First-principles data

Compound, Symmetry, System, Theory, Interatomic distance d_C–O averaged over 2 O atoms adjacent to one member of the defect's C pair [Å], Smallest bond length r(C–O) at the defect centre [Å]
α-quartz SiO2, P3221, "C on O's site next to C on Si's site, charge +2, C1 symmetry", RPBE at r²SCAN's lattice, 1.270, 1.262